Computed values

Calculations on holes in orthorhombic Br1 N1 Zn2 (space group Pna2_1) with r2SCAN with spin–orbit coupling yield a S at carrier concentration 1e+18 cm⁻³ and T = 900 K of 800 μV K⁻¹, a S at carrier concentration 1e+19 cm⁻³ and T = 900 K of 601 μV K⁻¹, a S at carrier concentration 1e+20 cm⁻³ and T = 900 K of 403 μV K⁻¹ and a S at carrier concentration 1e+21 cm⁻³ and T = 900 K of 209 μV K⁻¹.

With r2SCAN with spin–orbit coupling, we obtain for holes in B2 RhGa (space group Pm-3m) (remark: The undoped crystal's own electrons and holes change the coefficient by 10 μV/K or more up to 10²¹ per cm³ at 300 K, up to 10²¹ at 600 K and up to 10²¹ at 900 K, and the second set's often at heavier doping and lower temperature too. Those values, of which some even have their sign reversed, hang on the overlap, and on giving electrons and holes the same relaxation time. HSE06 gives these bands no gap) a S at carrier concentration 1e+18 cm⁻³ and T = 900 K of -14 μV K⁻¹, a S at carrier concentration 1e+19 cm⁻³ and T = 900 K of -14 μV K⁻¹, a S at carrier concentration 1e+20 cm⁻³ and T = 900 K of -14 μV K⁻¹ and a S at carrier concentration 1e+21 cm⁻³ and T = 900 K of -13 μV K⁻¹.

With HSE06 with spin–orbit coupling, we obtain for electrons in monoclinic Bi4 S1 Te5 (space group Cm) a S at carrier concentration 1e+18 cm⁻³ and T = 900 K of -15 μV K⁻¹, a S at carrier concentration 1e+19 cm⁻³ and T = 900 K of -34 μV K⁻¹ and a S at carrier concentration 1e+20 cm⁻³ and T = 900 K of -94 μV K⁻¹.

Calculations on electrons in triclinic O2 Te1 (space group P-1) with HSE06 with spin–orbit coupling yield a S at carrier concentration 1e+18 cm⁻³ and T = 900 K of -747 μV K⁻¹, a S at carrier concentration 1e+19 cm⁻³ and T = 900 K of -548 μV K⁻¹, a S at carrier concentration 1e+20 cm⁻³ and T = 900 K of -351 μV K⁻¹ and a S at carrier concentration 1e+21 cm⁻³ and T = 900 K of -156 μV K⁻¹.

With HSE06 with spin–orbit coupling, we obtain for holes in tetragonal Ba2 F6 Mg1 (space group I4/mmm) (remark: The holes are so heavy that they may hop rather than move in bands, which the calculation assumes) a S at carrier concentration 1e+18 cm⁻³ and T = 900 K of 879 μV K⁻¹, a S at carrier concentration 1e+19 cm⁻³ and T = 900 K of 681 μV K⁻¹, a S at carrier concentration 1e+20 cm⁻³ and T = 900 K of 482 μV K⁻¹ and a S at carrier concentration 1e+21 cm⁻³ and T = 900 K of 282 μV K⁻¹.

With HSE06 with spin–orbit coupling, we obtain for holes in CdSb-type ZnAs a S at carrier concentration 1e+18 cm⁻³ and T = 900 K of 456 μV K⁻¹, a S at carrier concentration 1e+19 cm⁻³ and T = 900 K of 363 μV K⁻¹, a S at carrier concentration 1e+20 cm⁻³ and T = 900 K of 180 μV K⁻¹ and a S at carrier concentration 1e+21 cm⁻³ and T = 900 K of 67 μV K⁻¹.

Calculations on electrons in trigonal Ca1 O6 Te1 Zr1 (space group P-31c) with HSE06 with spin–orbit coupling yield a S at carrier concentration 1e+18 cm⁻³ and T = 900 K of -685 μV K⁻¹, a S at carrier concentration 1e+19 cm⁻³ and T = 900 K of -487 μV K⁻¹, a S at carrier concentration 1e+20 cm⁻³ and T = 900 K of -291 μV K⁻¹ and a S at carrier concentration 1e+21 cm⁻³ and T = 900 K of -106 μV K⁻¹.

With r2SCAN with spin–orbit coupling, we obtain for electrons in triclinic Ca1 O5 Si2 (space group P-1) a S at carrier concentration 1e+18 cm⁻³ and T = 900 K of -540 μV K⁻¹, a S at carrier concentration 1e+19 cm⁻³ and T = 900 K of -343 μV K⁻¹ and a S at carrier concentration 1e+20 cm⁻³ and T = 900 K of -161 μV K⁻¹.

Calculations on electrons in monoclinic Ge1 Pt1 Se3 (space group C2/m) with HSE06 with spin–orbit coupling yield a S at carrier concentration 1e+18 cm⁻³ and T = 900 K of -530 μV K⁻¹, a S at carrier concentration 1e+19 cm⁻³ and T = 900 K of -335 μV K⁻¹, a S at carrier concentration 1e+20 cm⁻³ and T = 900 K of -171 μV K⁻¹ and a S at carrier concentration 1e+21 cm⁻³ and T = 900 K of -95 μV K⁻¹.

With r2SCAN with spin–orbit coupling, we obtain for holes in orthorhombic Ba1 Ga4 O8 Sr1 (space group Imm2) (remark: The holes are so heavy that they may hop rather than move in bands, which the calculation assumes) a S at carrier concentration 1e+18 cm⁻³ and T = 900 K of 889 μV K⁻¹, a S at carrier concentration 1e+19 cm⁻³ and T = 900 K of 691 μV K⁻¹, a S at carrier concentration 1e+20 cm⁻³ and T = 900 K of 493 μV K⁻¹ and a S at carrier concentration 1e+21 cm⁻³ and T = 900 K of 296 μV K⁻¹.

Calculations on electrons in trigonal Ag1 Sc1 Se2 (space group P-3m1) with r2SCAN with spin–orbit coupling (remark: The undoped crystal's own electrons and holes change the coefficient by 10 μV/K or more up to 10¹⁸ per cm³ at 900 K, and the second set's often at heavier doping and lower temperature too. Those values hang on the gap, and on giving electrons and holes the same relaxation time. r2SCAN usually makes a gap too narrow. HSE06 gives these bands a gap of 1.38 eV) yield a S at carrier concentration 1e+18 cm⁻³ and T = 900 K of -383 μV K⁻¹, a S at carrier concentration 1e+19 cm⁻³ and T = 900 K of -519 μV K⁻¹, a S at carrier concentration 1e+20 cm⁻³ and T = 900 K of -330 μV K⁻¹ and a S at carrier concentration 1e+21 cm⁻³ and T = 900 K of -158 μV K⁻¹.

Calculations on electrons in calcite CaCO3 (space group R-3c) with HSE06 with spin–orbit coupling yield a S at carrier concentration 1e+18 cm⁻³ and T = 900 K of -802 μV K⁻¹, a S at carrier concentration 1e+19 cm⁻³ and T = 900 K of -603 μV K⁻¹, a S at carrier concentration 1e+20 cm⁻³ and T = 900 K of -406 μV K⁻¹ and a S at carrier concentration 1e+21 cm⁻³ and T = 900 K of -217 μV K⁻¹.

With HSE06, we obtain for holes in rhombohedral Al3 B4 O12 Tm1 (space group R32) (remark: The holes are so heavy that they may hop rather than move in bands, which the calculation assumes) a S at carrier concentration 1e+18 cm⁻³ and T = 900 K of 974 μV K⁻¹, a S at carrier concentration 1e+19 cm⁻³ and T = 900 K of 776 μV K⁻¹, a S at carrier concentration 1e+20 cm⁻³ and T = 900 K of 578 μV K⁻¹ and a S at carrier concentration 1e+21 cm⁻³ and T = 900 K of 379 μV K⁻¹.

With r2SCAN with spin–orbit coupling, we obtain for holes in orthorhombic GeS2 (space group Fdd2) (remark: The holes are so heavy that they may hop rather than move in bands, which the calculation assumes) a S at carrier concentration 1e+18 cm⁻³ and T = 900 K of 844 μV K⁻¹, a S at carrier concentration 1e+19 cm⁻³ and T = 900 K of 645 μV K⁻¹, a S at carrier concentration 1e+20 cm⁻³ and T = 900 K of 447 μV K⁻¹ and a S at carrier concentration 1e+21 cm⁻³ and T = 900 K of 248 μV K⁻¹.

With HSE06 with spin–orbit coupling, we obtain for electrons in Dion–Jacobson perovskite RbSr2Nb3O10 a S at carrier concentration 1e+18 cm⁻³ and T = 900 K of -526 μV K⁻¹, a S at carrier concentration 1e+19 cm⁻³ and T = 900 K of -328 μV K⁻¹ and a S at carrier concentration 1e+20 cm⁻³ and T = 900 K of -134 μV K⁻¹.

With HSE06 with spin–orbit coupling, we obtain for electrons in 2H-PbI2 a S at carrier concentration 1e+18 cm⁻³ and T = 900 K of -570 μV K⁻¹, a S at carrier concentration 1e+19 cm⁻³ and T = 900 K of -373 μV K⁻¹, a S at carrier concentration 1e+20 cm⁻³ and T = 900 K of -191 μV K⁻¹ and a S at carrier concentration 1e+21 cm⁻³ and T = 900 K of -58 μV K⁻¹.

With r2SCAN with spin–orbit coupling, we obtain for electrons in orthorhombic Ba1 O5 Y2 Zn1 (space group Pnma) a S at carrier concentration 1e+18 cm⁻³ and T = 900 K of -690 μV K⁻¹, a S at carrier concentration 1e+19 cm⁻³ and T = 900 K of -492 μV K⁻¹, a S at carrier concentration 1e+20 cm⁻³ and T = 900 K of -295 μV K⁻¹ and a S at carrier concentration 1e+21 cm⁻³ and T = 900 K of -107 μV K⁻¹.

With HSE06 with spin–orbit coupling, we obtain for electrons in hexagonal Mo1 Te2 (space group P-6m2) a S at carrier concentration 1e+18 cm⁻³ and T = 900 K of -700 μV K⁻¹, a S at carrier concentration 1e+19 cm⁻³ and T = 900 K of -555 μV K⁻¹, a S at carrier concentration 1e+20 cm⁻³ and T = 900 K of -359 μV K⁻¹ and a S at carrier concentration 1e+21 cm⁻³ and T = 900 K of -171 μV K⁻¹.

With HSE06 with spin–orbit coupling, we obtain for holes in monoclinic Cu2 Hg1 Se1 Si1 Te3 (space group Cm) a S at carrier concentration 1e+18 cm⁻³ and T = 900 K of 175 μV K⁻¹, a S at carrier concentration 1e+19 cm⁻³ and T = 900 K of 383 μV K⁻¹, a S at carrier concentration 1e+20 cm⁻³ and T = 900 K of 222 μV K⁻¹ and a S at carrier concentration 1e+21 cm⁻³ and T = 900 K of 104 μV K⁻¹.

Calculations on electrons in monoclinic C3 Mg2 (space group C2/m) with r2SCAN with spin–orbit coupling yield a S at carrier concentration 1e+18 cm⁻³ and T = 900 K of -650 μV K⁻¹, a S at carrier concentration 1e+19 cm⁻³ and T = 900 K of -454 μV K⁻¹, a S at carrier concentration 1e+20 cm⁻³ and T = 900 K of -270 μV K⁻¹ and a S at carrier concentration 1e+21 cm⁻³ and T = 900 K of -131 μV K⁻¹.

Calculations on holes in Mg2Cd3Se5 (space group I-4m2) with HSE06 with spin–orbit coupling yield a S at carrier concentration 1e+18 cm⁻³ and T = 900 K of 693 μV K⁻¹, a S at carrier concentration 1e+19 cm⁻³ and T = 900 K of 495 μV K⁻¹, a S at carrier concentration 1e+20 cm⁻³ and T = 900 K of 302 μV K⁻¹ and a S at carrier concentration 1e+21 cm⁻³ and T = 900 K of 137 μV K⁻¹.

Calculations on electrons in AgAlTeSe (space group Cc) with r2SCAN with spin–orbit coupling yield a S at carrier concentration 1e+18 cm⁻³ and T = 900 K of -401 μV K⁻¹, a S at carrier concentration 1e+19 cm⁻³ and T = 900 K of -212 μV K⁻¹ and a S at carrier concentration 1e+20 cm⁻³ and T = 900 K of -80 μV K⁻¹.

With HSE06 with spin–orbit coupling, we obtain for electrons in AlVMoO7 (space group Pnma) a S at carrier concentration 1e+18 cm⁻³ and T = 900 K of -759 μV K⁻¹, a S at carrier concentration 1e+19 cm⁻³ and T = 900 K of -561 μV K⁻¹, a S at carrier concentration 1e+20 cm⁻³ and T = 900 K of -361 μV K⁻¹ and a S at carrier concentration 1e+21 cm⁻³ and T = 900 K of -154 μV K⁻¹.

With r2SCAN with spin–orbit coupling, we obtain for electrons in orthorhombic Ga2 Se4 Sn1 (space group Cccm) a S at carrier concentration 1e+18 cm⁻³ and T = 900 K of -686 μV K⁻¹, a S at carrier concentration 1e+19 cm⁻³ and T = 900 K of -488 μV K⁻¹, a S at carrier concentration 1e+20 cm⁻³ and T = 900 K of -294 μV K⁻¹ and a S at carrier concentration 1e+21 cm⁻³ and T = 900 K of -122 μV K⁻¹.